First-principles data

The initial uptake of tricarbonyl(trimethylenemethane)ruthenium with no inhibitor on H-terminated Si0.5Ge0.5(100)(2×1) (one H per dimer atom) vs. amorphous SiO2 with 4.1 OH/nm² (precursor at 10 Pa) was studied in transition-state theory on rev-vdW-DF2//r2SCAN+rVV10 (no better than guessing on published processes) (remark: this method missed its lab check on sticking probabilities; first steps on ideal surfaces, not a film's selectivity; one patch of a glass that a learned potential made; the limits are for a further step that takes 1 s or no time; the reference surface relaxed to a lower form; the slab has a lower form; this approach missed its lab check on selectivity; uptake on H-terminated SiGe is rough), where its lower bound on log10 S at 250 °C (S being the uptake rate on H-terminated SiGe divided by that on SiO2) equals -5.8, its lower bound on log10 S at 350 °C (S being the uptake rate on H-terminated SiGe divided by that on SiO2) equals -4.6, its log10 uptake rate ratio (H-terminated SiGe over SiO2, 250 °C, upper bound) equals -3.4 and its log10 uptake rate ratio (H-terminated SiGe over SiO2, 350 °C, upper bound) equals -0.6.